Calculated properties

Calculations on PtZrHfS6 (#156) ((0001) biaxial strain, ε∥ = +2.25%, ε⊥ = 0) with rVV10 yield a lowest optical phonon at the zone centre (negative if imaginary) of 20.56 cm⁻¹.
With DFT (r2SCAN), we obtain for Cd2MgPClI2 (#6) (in the MgCd2AsClI2 lattice) a lowest optical phonon at the zone centre (negative if imaginary) of 28.84 cm⁻¹, a mean electronic relative permittivity of 4.338 and a long-wavelength refractive index (mean over directions) of 2.083.